DFT results

Bi$_2$NiMn$_6$ (space group P$\bar{6}$2m) by rev-vdW-DF2 (remark: doubtful) → total magnetic moment per atom 0.02 Bohr magnetons per atom
MnSrNa$_2$P$_2$O$_8$ (space group P$\bar{3}$m1), on the lattice of Na2BaMnP2O8 by DFT (r2SCAN) → m$_e$* 0.83 m_e
La2PdCuSb2O2 (space group P-4m2) by DFT (PBEsol) → heat of formation -1.80 eV atom⁻¹
La$_3$MgO (space group Pm$\bar{3}$m), +2% uniaxial strain along [001] by DFT (PBEsol) → mean atomic volume 25.9 Å^3/atom
Kr (space group Fm$\bar{3}$m), +2% biaxial strain in the (111) plane by r2SCAN+D3(BJ) → mean atomic volume 47.8 Å^3/atom
Zn$_3$Cd$_2$S$_3$Se$_2$ (space group R3m), +0.8% uniaxial strain along [0001] by PBE0 → computed E$_{gap}$ 2.93 eV
Pt$_2$Mn (space group Pnma) by SevenNet-l3i5 (machine-learned potential) → heat of formation -0.34 eV atom⁻¹
CuMnY$_2$Si$_4$ (space group Amm2) by DFT (PBEsol) → average DOS within approximately ±0.2 eV of the Fermi level 0.629 states/eV per atom, spin polarization near the Fermi level -29.37 %, largest atomic spin magnetic moment 1.443 Bohr magnetons